HSE06 gives intermetallic LaAg₂In (Fm-3m, No. 225) (r2SCAN structure) (remark: the lattice has imaginary phonons at 295 K in one or more functionals) a vF (Fermi-surface average) of 7.66 ×10⁵ m/s. GGA-PBEsol gives Ni2TiIn (Fm-3m) (r2SCAN structure) (remark: the lattice has imaginary phonons at 295 K in one or more functionals) a vF (Fermi-surface average) of 3.02 ×10⁵ m/s. r²SCAN predicts that La3Nb2N6 (I4/mmm) (r2SCAN structure) has a vF (Fermi-surface average) of 5.92 ×10⁵ m/s. LAK predicts that intermetallic Ti₂Ag (I4/mmm, No. 139) (r2SCAN structure) has a vF (Fermi-surface average) of 4.81 ×10⁵ m/s. GGA-PBEsol predicts that HfGeTe (P4/nmm, No. 129) (r2SCAN structure) has a vF (Fermi-surface average) of 7.55 ×10⁵ m/s. GGA-PBEsol gives intermetallic YMgZn (P-62m, No. 189) (r2SCAN structure) a vF (Fermi-surface average) of 3.53 ×10⁵ m/s. LAK predicts that B20 PtAl (P2₁3, No. 198) (r2SCAN structure) has a vF (Fermi-surface average) of 6.33 ×10⁵ m/s. r²SCAN + SOC predicts that intermetallic CaNiGa₂ (Cmcm, No. 63) (r2SCAN structure, axes a < c < b) has a vF (Fermi-surface average) of 6.51 ×10⁵ m/s. r²SCAN + SOC gives the lanthanum cobalt germanide LaCoGe₃ (I4mm, No. 107) (r2SCAN structure) a vF (Fermi-surface average) of 5.21 ×10⁵ m/s. r²SCAN + SOC gives intermetallic SrIrIn₄ (Pmma, No. 51) (r2SCAN structure, axes b < c < a) a vF (Fermi-surface average) of 6.77 ×10⁵ m/s. r²SCAN gives the lutetium copper germanide Lu₃Cu₄Ge₄ (Immm, No. 71) (r2SCAN structure, axes a < b < c) a vF (Fermi-surface average) of 6.70 ×10⁵ m/s. r²SCAN + SOC gives intermetallic RhIn₃ (P4₂/mnm, No. 136) (r2SCAN structure) a vF (Fermi-surface average) of 5.43 ×10⁵ m/s. LAK predicts that B2 LaMg (Pm-3m) (r2SCAN structure) has a vF (Fermi-surface average) of 4.23 ×10⁵ m/s. r²SCAN + SOC gives CsCl-type ScIr (r2SCAN structure) a vF (Fermi-surface average) of 6.31 ×10⁵ m/s. r²SCAN + SOC gives Ir5Sn7 (I4mm) (r2SCAN structure) a vF (Fermi-surface average) of 3.65 ×10⁵ m/s. LAK predicts that intermetallic Sr₃Sn₅ (Cmcm, No. 63) (r2SCAN structure, axes b < a < c) has a vF (Fermi-surface average) of 4.95 ×10⁵ m/s.